Relaxed structures from a DFT study of the reaction Co* + TaCl5(g) → [1 Ta in Co's place, with 3 Cl adsorbed]* + CoCl2(g) at a top Co atom (originally bonded to 5 O) on bare CoO(100)

They can include metastable forms and reference structures, such as a clean host or a free molecule. Learned potentials proposed many of the starting structures, and made any amorphous part.

A slab (Cl3Co63O64Ta, net moment 3 μB), relaxed in r2SCAN+rVV10 with the first 32 atoms held:
131
Lattice="11.9444 0 0 2.9861 11.9028 0 0 0 25" pbc="T T F"
Co 1.493 1.45 6.023
Co 4.479 1.45 6.024
Co 7.465 1.45 6.023
Co 10.451 1.45 6.024
O 2.986 2.96 6
O 5.972 2.96 6
O 8.958 2.96 6
O 11.944 2.96 6
Co 1.493 4.425 6.023
Co 4.479 4.425 6.024
Co 7.465 4.425 6.024
Co 10.452 4.425 6.024
O 2.986 5.935 6
O 5.972 5.935 6
O 8.958 5.935 6
O 11.944 5.935 6
Co 4.479 7.401 6.023
Co 7.465 7.401 6.024
Co 10.451 7.401 6.024
Co 13.438 7.401 6.024
O 2.986 8.911 6
O 5.972 8.911 6
O 8.958 8.911 6
O 11.944 8.911 6
Co 4.479 10.377 6.023
Co 7.465 10.377 6.024
Co 10.451 10.377 6.023
Co 13.438 10.377 6.024
O 2.986 11.887 6
O 5.972 11.887 6
O 8.958 11.887 6
O 11.944 11.887 6
Co 2.983 0.028 8.103
Co 5.98 0.015 8.103
Co 8.961 0.023 8.107
Co 11.938 0.026 8.112
O 1.485 1.517 8.133
O 4.477 1.517 8.117
O 7.465 1.508 8.116
O 10.461 1.518 8.135
Co 2.98 2.992 8.107
Co 5.972 2.992 8.093
Co 8.962 2.994 8.104
Co 11.945 3 8.121
O 1.511 4.477 8.117
O 4.463 4.505 8.114
O 7.458 4.478 8.102
O 10.455 4.471 8.124
Co 2.964 5.98 8.098
Co 5.977 5.972 8.083
Co 8.961 5.971 8.087
Co 11.952 5.975 8.075
O 4.463 7.454 8.122
O 7.456 7.47 8.098
O 10.457 7.48 8.12
O 13.457 7.483 8.11
Co 8.967 8.949 8.102
Co 11.948 8.944 8.128
Co 2.979 8.964 8.098
Co 5.969 8.958 8.087
O 4.476 10.447 8.116
O 7.465 10.447 8.114
O 10.464 10.436 8.132
O 13.428 10.443 8.132
O 11.994 5.983 10.092
O 2.983 0.04 10.22
O 5.97 0.03 10.209
O 8.962 0.018 10.214
O 11.947 0.03 10.232
Co 4.483 1.506 10.22
Co 7.472 1.5 10.224
O 2.991 3.019 10.224
O 5.962 3 10.206
O 8.94 2.995 10.206
Co 4.478 4.478 10.181
Co 7.463 4.475 10.207
Co 10.482 4.533 10.225
O 5.978 5.969 10.177
O 8.921 5.971 10.151
Co 10.473 7.402 10.246
Co 4.475 7.489 10.178
Co 7.466 7.488 10.189
O 8.957 8.946 10.194
O 2.988 8.957 10.203
O 5.964 8.963 10.186
Co 7.474 10.447 10.217
Co 13.421 10.441 10.249
Co 4.479 10.462 10.219
Co 1.475 1.537 10.254
Co 10.453 1.537 10.253
O 11.955 3.017 10.315
Co 1.436 4.519 10.255
Co 13.391 7.47 10.252
O 11.961 8.933 10.31
Co 10.464 10.411 10.25
O 2.972 5.992 10.356
O 4.473 4.586 12.247
O 10.289 4.564 12.24
Co 6.029 5.998 12.249
O 4.496 7.376 12.241
Co 5.994 0.046 12.325
Co 2.987 0.055 12.324
Co 8.958 0.055 12.32
Co 11.915 0.098 12.328
O 7.469 1.519 12.328
O 10.429 1.553 12.349
Co 2.987 2.906 12.318
Co 5.987 2.978 12.283
Co 8.96 3.034 12.33
O 1.738 4.521 12.333
O 7.402 4.482 12.345
Co 8.785 6.004 12.258
O 10.294 7.445 12.251
O 7.408 7.534 12.317
O 13.711 7.49 12.341
Co 6.006 9.016 12.271
Co 8.943 8.997 12.313
Co 2.997 9.112 12.286
O 4.511 10.44 12.336
O 7.472 10.487 12.316
O 10.441 10.456 12.32
O 13.434 10.493 12.342
O 1.485 1.51 12.368
O 4.496 1.541 12.367
Co 11.893 3.072 12.5
Ta 2.961 5.996 12.499
Co 11.906 8.929 12.497
Co 11.154 6.008 13.385
Cl 11.78 4.131 14.645
Cl 11.803 7.876 14.64
Cl 3.216 5.98 14.807

A slab (Cl3Co63O64Ta, net moment 3 μB), relaxed in r2SCAN+rVV10 with the first 32 atoms held:
131
Lattice="11.9444 0 0 2.9861 11.9028 0 0 0 25" pbc="T T F"
Co 1.493 1.45 6.023
Co 4.479 1.45 6.024
Co 7.465 1.45 6.023
Co 10.451 1.45 6.024
O 2.986 2.96 6
O 5.972 2.96 6
O 8.958 2.96 6
O 11.944 2.96 6
Co 1.493 4.425 6.023
Co 4.479 4.425 6.024
Co 7.465 4.425 6.024
Co 10.452 4.425 6.024
O 2.986 5.935 6
O 5.972 5.935 6
O 8.958 5.935 6
O 11.944 5.935 6
Co 4.479 7.401 6.023
Co 7.465 7.401 6.024
Co 10.451 7.401 6.024
Co 13.438 7.401 6.024
O 2.986 8.911 6
O 5.972 8.911 6
O 8.958 8.911 6
O 11.944 8.911 6
Co 4.479 10.377 6.023
Co 7.465 10.377 6.024
Co 10.451 10.377 6.023
Co 13.438 10.377 6.024
O 2.986 11.887 6
O 5.972 11.887 6
O 8.958 11.887 6
O 11.944 11.887 6
Co 2.984 0.014 8.104
Co 5.975 0.007 8.108
Co 8.961 0.019 8.107
Co 11.941 0.019 8.085
O 1.495 1.525 8.099
O 4.486 1.507 8.112
O 7.463 1.514 8.117
O 10.442 1.531 8.103
Co 2.991 2.991 8.088
Co 5.975 2.992 8.095
Co 8.953 3.003 8.098
Co 11.94 3 8.092
O 1.502 4.503 8.109
O 4.476 4.496 8.112
O 7.465 4.492 8.12
O 10.447 4.498 8.118
Co 2.988 5.99 8.09
Co 5.976 5.978 8.098
Co 8.957 5.984 8.107
Co 11.941 5.981 8.097
O 4.489 7.449 8.122
O 7.461 7.471 8.131
O 10.455 7.475 8.131
O 13.428 7.451 8.122
Co 2.986 8.953 8.083
Co 5.964 8.95 8.127
Co 8.959 8.956 8.104
Co 11.954 8.953 8.127
O 4.494 10.442 8.117
O 7.459 10.43 8.132
O 10.46 10.432 8.132
O 13.422 10.444 8.118
O 11.937 0.068 10.142
O 2.986 8.912 10.11
O 2.978 0.03 10.205
O 5.976 0.008 10.212
O 8.963 0.046 10.209
Co 1.497 1.506 10.193
Co 4.485 1.482 10.21
Co 7.471 1.5 10.22
Co 10.432 1.526 10.202
O 2.992 2.992 10.178
O 5.977 2.983 10.213
O 8.952 3.03 10.216
O 11.937 3.011 10.2
Co 1.492 4.472 10.181
Co 4.489 4.461 10.192
Co 7.46 4.494 10.223
Co 10.45 4.506 10.22
O 5.952 5.959 10.206
O 8.955 5.98 10.223
O 11.968 5.977 10.203
Co 4.453 7.505 10.249
Co 7.456 7.486 10.238
Co 10.463 7.495 10.236
Co 13.468 7.512 10.249
O 8.96 8.953 10.212
Co 4.427 10.403 10.243
Co 7.436 10.427 10.25
Co 13.486 10.412 10.248
O 5.939 8.944 10.303
O 11.981 8.96 10.304
Co 10.483 10.436 10.252
O 2.995 5.947 10.35
Co 11.928 0.22 12.245
O 4.42 10.614 12.24
Co 2.98 0.03 12.328
Co 5.981 0.034 12.324
Co 8.962 0.082 12.337
O 4.499 1.488 12.346
O 7.467 1.532 12.348
O 1.481 1.581 12.334
O 10.434 1.628 12.338
Co 3.004 2.887 12.293
Co 5.985 2.967 12.3
Co 8.943 3.022 12.317
Co 11.932 3.046 12.29
O 4.386 4.433 12.274
O 1.595 4.463 12.254
O 7.459 4.485 12.342
O 10.453 4.543 12.335
Co 6.123 5.97 12.285
Co 8.966 6.045 12.302
Co 11.806 6.011 12.281
O 4.486 7.168 12.318
O 13.459 7.189 12.318
O 7.479 7.496 12.334
O 10.45 7.53 12.332
Co 8.959 9.014 12.302
O 7.452 10.454 12.323
O 10.462 10.483 12.329
O 13.483 10.64 12.253
Ta 2.99 5.977 12.497
Co 5.937 8.995 12.503
Co 11.973 9.03 12.511
Co 2.985 9.742 13.376
Cl 4.854 9.09 14.626
Cl 13.059 9.101 14.63
Cl 2.988 5.777 14.81

A slab (Cl3Co63O64Ta, net moment 3 μB), relaxed in r2SCAN+rVV10 with the first 32 atoms held:
131
Lattice="11.9444 0 0 2.9861 11.9028 0 0 0 25" pbc="T T F"
Co 1.493 1.45 6.023
Co 4.479 1.45 6.024
Co 7.465 1.45 6.023
Co 10.451 1.45 6.024
O 2.986 2.96 6
O 5.972 2.96 6
O 8.958 2.96 6
O 11.944 2.96 6
Co 1.493 4.425 6.023
Co 4.479 4.425 6.024
Co 7.465 4.425 6.024
Co 10.452 4.425 6.024
O 2.986 5.935 6
O 5.972 5.935 6
O 8.958 5.935 6
O 11.944 5.935 6
Co 4.479 7.401 6.023
Co 7.465 7.401 6.024
Co 10.451 7.401 6.024
Co 13.438 7.401 6.024
O 2.986 8.911 6
O 5.972 8.911 6
O 8.958 8.911 6
O 11.944 8.911 6
Co 4.479 10.377 6.023
Co 7.465 10.377 6.024
Co 10.451 10.377 6.023
Co 13.438 10.377 6.024
O 2.986 11.887 6
O 5.972 11.887 6
O 8.958 11.887 6
O 11.944 11.887 6
Co 2.999 0.021 8.097
Co 5.968 0.03 8.108
Co 8.956 0.036 8.098
Co 11.942 0.019 8.098
O 1.495 1.529 8.118
O 4.477 1.531 8.124
O 7.457 1.529 8.126
O 10.452 1.52 8.122
Co 2.996 2.998 8.127
Co 5.965 3.004 8.114
Co 8.954 3.001 8.111
Co 11.94 2.993 8.119
O 1.506 4.49 8.116
O 4.468 4.501 8.131
O 7.454 4.491 8.131
O 10.462 4.473 8.119
Co 2.994 5.978 8.099
Co 5.968 5.964 8.128
Co 8.963 5.961 8.099
Co 11.936 5.971 8.09
O 13.448 7.449 8.108
O 4.487 7.457 8.111
O 7.447 7.456 8.108
O 10.448 7.465 8.101
Co 2.985 8.962 8.082
Co 5.981 8.958 8.107
Co 8.965 8.956 8.085
Co 11.939 8.954 8.09
O 4.487 10.438 8.117
O 7.471 10.438 8.111
O 13.427 10.44 8.099
O 10.459 10.458 8.106
O 3.02 0.003 10.173
O 8.955 0.036 10.205
O 5.964 0.053 10.21
Co 1.496 1.5 10.187
Co 7.451 1.528 10.237
Co 10.452 1.522 10.244
O 5.935 3.032 10.247
O 8.944 3.003 10.224
Co 1.482 4.467 10.17
Co 10.467 4.471 10.246
O 8.983 5.938 10.183
O 11.94 5.995 10.178
Co 4.494 7.507 10.166
Co 7.493 7.464 10.165
Co 10.448 7.475 10.206
Co 13.433 7.483 10.18
O 2.965 8.958 10.166
O 9.006 8.982 10.159
O 11.955 8.956 10.196
Co 4.504 10.427 10.227
Co 7.478 10.422 10.238
Co 10.453 10.47 10.214
Co 13.422 10.454 10.203
O 14.905 11.896 10.18
Co 4.458 1.531 10.262
O 2.993 3.033 10.305
O 11.949 3.002 10.291
Co 4.459 4.508 10.274
Co 7.442 4.511 10.255
O 2.997 5.99 10.328
O 5.937 5.968 10.312
O 5.989 8.94 10.253
O 7.66 7.507 12.125
O 1.495 1.331 12.157
O 1.539 4.727 12.176
O 4.271 7.443 12.195
Co 11.928 0.033 12.282
Co 5.95 0.098 12.323
Co 8.935 0.098 12.319
O 10.416 1.532 12.34
O 7.442 1.559 12.328
Co 5.95 3.051 12.334
Co 8.929 3.058 12.321
Co 8.987 6.024 12.3
Co 11.833 6.034 12.283
O 10.506 7.542 12.316
O 13.478 7.461 12.275
Co 8.994 9.026 12.299
Co 11.913 9.042 12.274
Co 2.961 9.092 12.264
O 4.507 10.388 12.297
O 7.497 10.489 12.324
O 10.451 10.51 12.317
O 13.413 10.471 12.331
Co 5.981 11.898 12.288
O 4.461 1.585 12.367
O 7.429 4.514 12.365
O 10.442 4.527 12.351
Co 2.831 2.886 12.541
Co 11.906 2.957 12.493
O 4.368 4.623 12.472
Ta 2.979 6.009 12.538
Co 6.094 6.113 12.51
Co 6.035 8.949 12.478
Cl 6.081 7.58 14.44
Cl 1.298 2.962 14.452
Cl 2.793 6.186 14.823

A slab (Cl3Co63O64Ta, net moment 3 μB), relaxed in r2SCAN+rVV10 with the first 32 atoms held:
131
Lattice="11.9444 0 0 2.9861 11.9028 0 0 0 25" pbc="T T F"
Co 1.493 1.45 6.023
Co 4.479 1.45 6.024
Co 7.465 1.45 6.023
Co 10.451 1.45 6.024
O 2.986 2.96 6
O 5.972 2.96 6
O 8.958 2.96 6
O 11.944 2.96 6
Co 1.493 4.425 6.023
Co 4.479 4.425 6.024
Co 7.465 4.425 6.024
Co 10.452 4.425 6.024
O 2.986 5.935 6
O 5.972 5.935 6
O 8.958 5.935 6
O 11.944 5.935 6
Co 4.479 7.401 6.023
Co 7.465 7.401 6.024
Co 10.451 7.401 6.024
Co 13.438 7.401 6.024
O 2.986 8.911 6
O 5.972 8.911 6
O 8.958 8.911 6
O 11.944 8.911 6
Co 4.479 10.377 6.023
Co 7.465 10.377 6.024
Co 10.451 10.377 6.023
Co 13.438 10.377 6.024
O 2.986 11.887 6
O 5.972 11.887 6
O 8.958 11.887 6
O 11.944 11.887 6
Co 0.006 0.021 8.104
Co 2.994 0.024 8.108
Co 5.964 0.021 8.11
Co 8.951 0.028 8.101
O 1.497 1.516 8.119
O 4.485 1.52 8.131
O 7.453 1.517 8.131
O 10.451 1.506 8.119
Co 2.992 2.994 8.107
Co 5.97 3.001 8.121
Co 8.952 2.993 8.105
Co 11.945 2.991 8.091
O 1.508 4.503 8.113
O 4.462 4.48 8.117
O 7.46 4.473 8.125
O 10.457 4.475 8.1
Co 3.008 5.98 8.099
Co 5.966 5.975 8.077
Co 8.956 5.97 8.083
Co 11.941 5.971 8.083
O 4.464 7.484 8.112
O 7.462 7.479 8.122
O 10.459 7.469 8.095
O 13.455 7.456 8.12
Co 5.972 8.945 8.13
Co 8.949 8.95 8.101
Co 2.995 8.962 8.097
Co 11.948 8.958 8.086
O 4.492 10.445 8.134
O 7.452 10.438 8.135
O 10.447 10.445 8.114
O 13.441 10.445 8.112
O 5.932 5.988 10.099
O 9.007 5.969 10.149
O 2.992 0.038 10.222
O 5.966 0.03 10.218
O 8.954 0.023 10.212
O 11.944 0.027 10.222
Co 1.497 1.504 10.221
Co 7.45 1.539 10.246
Co 10.439 1.509 10.227
O 2.98 3.024 10.221
O 8.96 3.004 10.205
O 11.948 2.986 10.205
Co 1.495 4.482 10.179
Co 7.436 4.529 10.234
Co 10.454 4.472 10.201
O 11.943 5.965 10.169
Co 7.444 7.409 10.246
Co 10.462 7.491 10.18
Co 13.439 7.484 10.181
O 8.959 8.942 10.193
O 2.982 8.956 10.201
O 11.954 8.966 10.184
Co 4.501 10.436 10.245
Co 10.436 10.453 10.217
Co 13.434 10.458 10.213
Co 4.493 1.529 10.251
O 5.954 3.019 10.318
Co 4.536 4.521 10.257
Co 4.528 7.471 10.253
O 5.962 8.936 10.307
Co 7.456 10.417 10.253
O 3.006 5.997 10.355
O 1.489 4.602 12.24
O 7.639 4.554 12.246
Co 9.119 6.016 12.201
O 13.418 7.377 12.247
Co 3.005 0.019 12.331
Co 5.973 0.072 12.322
Co 8.941 0.084 12.316
Co 11.95 0.071 12.327
O 7.481 1.542 12.335
Co 2.991 2.893 12.315
Co 8.984 3.029 12.348
Co 11.942 3 12.275
O 4.221 4.513 12.335
O 10.514 4.483 12.332
Co 11.864 6.013 12.274
O 7.63 7.438 12.257
O 4.201 7.493 12.339
O 10.511 7.539 12.299
Co 8.972 9.005 12.314
Co 11.909 9.031 12.267
Co 2.968 9.104 12.28
O 7.476 10.448 12.323
O 4.484 10.487 12.329
O 10.443 10.489 12.324
O 13.411 10.452 12.333
O 1.479 1.548 12.363
O 4.484 1.505 12.363
O 10.452 1.523 12.351
Co 6.026 3.055 12.497
Ta 3.01 5.993 12.497
Co 6.013 8.914 12.5
Co 6.766 5.987 13.4
Cl 6.131 4.109 14.641
Cl 6.115 7.852 14.641
Cl 2.767 5.987 14.807
